| crystal | case | theory | remark | initial-state In 1s core-level shift (CLS) from the mean In binding energy in the defect-free film [eV] | initial-state contribution to the In 1s binding energy shift, referenced to the same atom with no defect present [eV] |
|---|---|---|---|---|---|
| In$_{2}$O$_{3}$ (amorphous) | In atom (bonded to 6 O; 3.54 Å from the defect) at an O vacancy (charge 0; the missing O was bonded to 4 In; nearest metals In at 1.8 Å, In at 1.9 Å, In at 2.2 Å, In at 2.9 Å and In at 3.5 Å) | DFT-r2SCAN | not checked against measurements; a learned potential made the glass; it may ionize in a larger cell; with the core hole its sign may differ | -0.17 | -0.02 |
| amorphous In-Zn-O with In:Zn = 5:1 | In atom (bonded to 6 O; 3.89 Å from the defect) at an O vacancy holding one H (charge -1; as H on metal; the missing O was bonded to 3 In; nearest metals In at 1.7 Å, In at 1.9 Å, In at 2.3 Å, Zn at 3.0 Å and In at 3.8 Å) | DFT-r2SCAN | not checked against measurements; a learned potential made the glass; it may ionize in a larger cell; metals trap two of the electrons, and in HSE06 such forms are almost never as stable as charge +1; without the cell's charged background, about 0.2 eV higher per unit of positive charge; with the core hole its sign may differ | -0.18 | -0.07 |
| amorphous In-Zn-O with In:Zn = 2:1 | In atom (bonded to 5 O; 2.73 Å from the defect) at an O vacancy (charge +2; the missing O was bonded to 3 In and 1 Zn; nearest metals In at 2.3 Å, Zn at 2.4 Å, In at 2.7 Å, In at 2.8 Å and In at 3.0 Å) | DFT-r2SCAN | not checked against measurements; a learned potential made the glass; includes a lasting rearrangement of the glass; without the cell's charged background, about 0.2 eV higher per unit of positive charge; with the core hole its sign may differ | 0.18 | 0.20 |
| non-crystalline In–Ga–Zn oxide with [In]:[Ga]:[Zn] = 3:2:1 | In atom (neighbours O at 2.05, 2.22, 2.24, 2.38 and 2.42 Å; H at 1.80 Å; nearest metal Zn at 2.86 Å; 1.8 Å from the defect) at interstitial H (charge -1; as H on metal; nearest metals In at 1.8 Å, Ga at 2.4 Å, Ga at 2.9 Å, In at 2.9 Å and Zn at 3.0 Å) | DFT-r2SCAN | not checked against measurements; a learned potential made the glass; usually not the lowest form at this charge; without the cell's charged background, about 0.2 eV higher per unit of positive charge; with the core hole its sign may differ | 0.24 | 0.08 |
| amorphous In-Zn oxide (In:Zn = 1:2) | In atom (bonded to 6 O; 3.47 Å from the defect) at an O vacancy (charge +2; the missing O was bonded to 3 In and 1 Zn; nearest metals In at 2.2 Å, Zn at 2.2 Å, In at 2.5 Å, In at 2.5 Å and Zn at 3.2 Å) | DFT-r2SCAN | not checked against measurements; a learned potential made the glass; includes a lasting rearrangement of the glass; without the cell's charged background, about 0.2 eV higher per unit of positive charge; with the core hole its sign may differ | -0.06 | 0.08 |
| non-crystalline In–Ga–Zn oxide with [In]:[Ga]:[Zn] = 5:1:6 | In atom (bonded to 6 O; 3.97 Å from the defect) at an O vacancy holding one H (charge +1; as H on metal; the missing O was bonded to 2 In and 2 Zn; nearest metals In at 1.8 Å, In at 2.1 Å, Zn at 2.4 Å, Zn at 2.7 Å and Zn at 2.9 Å) | DFT-r2SCAN | not checked against measurements; a learned potential made the glass; includes a lasting rearrangement of the glass; without the cell's charged background, about 0.2 eV higher per unit of positive charge; with the core hole its sign may differ | -0.19 | 0.22 |
| non-crystalline In–Ga–Zn oxide with [In]:[Ga]:[Zn] = 2:3:1 | In atom (bonded to 4 O; to 5 O without the defect; 2.19 Å from the defect) at an O vacancy (charge 0; the missing O was bonded to 2 In and 2 Ga; nearest metals Ga at 1.6 Å, In at 2.0 Å, In at 2.2 Å, Ga at 2.2 Å and Zn at 3.5 Å) | DFT-r2SCAN | not checked against measurements; a learned potential made the glass; with the core hole its sign may differ | 0.66 | 0.38 |
| amorphous In-Ga-O with In:Ga = 2:1 | In atom (with a share of the trapped electrons; neighbours O at 2.07, 2.19, 2.39, 2.43 and 2.49 Å; nearest metal Ga at 2.71 Å; 2.65 Å from the defect) at interstitial H (charge -1; as a hydroxyl; nearest metals Ga at 2.3 Å, Ga at 2.4 Å, In at 2.6 Å, In at 2.8 Å and Ga at 3.0 Å) | DFT-r2SCAN | not checked against measurements; a learned potential made the glass; it may ionize in a larger cell; metals trap two of the electrons, and in HSE06 such forms are almost never as stable as charge +1; includes a lasting rearrangement of the glass; without the cell's charged background, about 0.2 eV higher per unit of positive charge; with the core hole its sign may differ | 0.06 | 0.30 |